Calculated properties

Calculations on Ir1 P1 Zr1 (Pnma) with HSE12s yield a N(E) within ~0.4 eV of EF of 0.163 states/eV per atom. With PBEsol, we obtain for a (110) slab of Sr₂P₂O₇ (strontium diphosphate) (C2/m) (slab thickness = 17.0 Å) a theoretical direct gap Eg,dir of 4.365 eV.